In2GaAlN4 (indium gallium aluminum nitride) (Pm) | HSE06 | theoretical density 6.053 g cm⁻³ | average nearest-neighbor distance 1.961 Å | unit-cell parameter a 5.758 Å | unit cell dimension b 3.325 Å | cell parameter along the c axis 5.805 Å | β (conventional cell) 109.3 deg
V4CN (C2/m) | r2SCAN | theoretical density 6.012 g cm⁻³ | average nearest-neighbor distance 1.999 Å | unit-cell parameter a 10.19 Å | unit cell dimension b 2.869 Å | cell parameter along the c axis 4.970 Å | β (conventional cell) 119.2 deg
PbS (R3m) | r2SCAN | theoretical density 6.236 g cm⁻³ | average nearest-neighbor distance 2.797 Å | unit-cell parameter a 4.997 Å | cell parameter along the c axis 26.52 Å | mean distance d_avg of the 4 nearest atoms from the Pb site 2.868 Å [measured: PbS (cubic, Fm-3m): density 7.5 g/cm³]
ZnHfN2 (zinc hafnium nitride) (R-3m) | HSE06 | theoretical density 10.12 g cm⁻³ | average nearest-neighbor distance 2.215 Å | unit-cell parameter a 3.205 Å | cell parameter along the c axis 15.05 Å | mean distance d_avg of the 6 nearest atoms from the Zn site 2.279 Å
Ta-Zn compound TaZn (P4/mmm) | r2SCAN | theoretical density 12.98 g cm⁻³ | average nearest-neighbor distance 2.810 Å | unit-cell parameter a 2.821 Å | cell parameter along the c axis 3.960 Å | mean distance d_avg of the 12 nearest atoms from the Ta site 2.814 Å
Ba2HfZrO6 (barium hafnium zirconium oxide) (Fm-3m), (001) plane strained biaxially by -2% | r2SCAN | theoretical density 7.470 g cm⁻³ | average nearest-neighbor distance 2.226 Å | shortest Zr–neighbor distance in the first coordination shell 2.061 Å | maximum first-shell bond length around zirconium 2.130 Å | lattice strain Δd/d0 of the (001) planes 1.115 %
CuInSe2 (copper indium diselenide) (R3m) | PBEsol | theoretical density 5.811 g cm⁻³ | average nearest-neighbor distance 2.450 Å | unit-cell parameter a 4.079 Å | cell parameter along the c axis 20.00 Å | mean distance d_avg of the 4 nearest atoms from the Se site 2.523 Å [measured: CuInSe2 (chalcopyrite, I-42d): density 5.77 g/cm³]
SrPbO3 (strontium plumbate) (R-3) | r2SCAN | theoretical density 7.147 g cm⁻³ | average nearest-neighbor distance 2.223 Å | unit-cell parameter a 5.836 Å | cell parameter along the c axis 16.20 Å | mean distance d_avg of the 6 nearest atoms from the Sr site 2.532 Å [measured: SrPbO3 (perovskite, Pnma): density 7.828 g/cm³ (from unit-cell volume)]
Mg3Hg4S5Se2 (R3m) | r2SCAN | theoretical density 5.531 g cm⁻³ | average nearest-neighbor distance 2.523 Å | unit-cell parameter a 4.178 Å | cell parameter along the c axis 71.10 Å | mean distance d_avg of the 4 nearest atoms from the Hg site 2.572 Å
Ta2Nb3TiC6 (tantalum niobium titanium carbide) (P3m1) | r2SCAN | theoretical density 9.540 g cm⁻³ | average nearest-neighbor distance 2.220 Å | unit-cell parameter a 3.150 Å | cell parameter along the c axis 15.41 Å | mean distance d_avg of the 6 nearest atoms from the Ti site 2.203 Å
Ba2Sr2AsSbBr2 (P2/m) | r2SCAN | theoretical density 4.352 g cm⁻³ | average nearest-neighbor distance 3.264 Å | unit-cell parameter a 8.165 Å | unit cell dimension b 4.799 Å | cell parameter along the c axis 8.305 Å | β (conventional cell) 109.0 deg
Tl3BiSe3 (thallium bismuth selenide) (R3m) | PBEsol | theoretical density 8.525 g cm⁻³ | average nearest-neighbor distance 2.866 Å | unit-cell parameter a 9.523 Å | cell parameter along the c axis 7.881 Å | mean distance d_avg of the 3 nearest atoms from the Bi site 2.714 Å
Cr-Ta compound Cr5Ta (P6/mmm) | PBEsol | theoretical density 9.486 g cm⁻³ | average nearest-neighbor distance 2.442 Å | unit-cell parameter a 4.726 Å | cell parameter along the c axis 3.990 Å | mean distance d_avg of the 12 nearest atoms from the Cr site 2.604 Å
Mn-Co-Ni compound MnCo2Ni2 (C2/m) | PBEsol | theoretical density 9.178 g cm⁻³ | average nearest-neighbor distance 2.428 Å | unit-cell parameter a 7.702 Å | unit cell dimension b 3.490 Å | cell parameter along the c axis 5.473 Å | β (conventional cell) 134.5 deg
ordered Ca2Sb0.5As0.5 (P4/mmm) | r2SCAN | theoretical density 3.210 g cm⁻³ | average nearest-neighbor distance 3.068 Å | unit-cell parameter a 5.059 Å | cell parameter along the c axis 7.217 Å | mean distance d_avg of the 10 nearest atoms from the Ca site 3.396 Å
LaY2NO2 (P-3m1) | r2SCAN | theoretical density 6.617 g cm⁻³ | average nearest-neighbor distance 2.412 Å | unit-cell parameter a 3.455 Å | cell parameter along the c axis 8.806 Å | mean distance d_avg of the 6 nearest atoms from the Y site 2.387 Å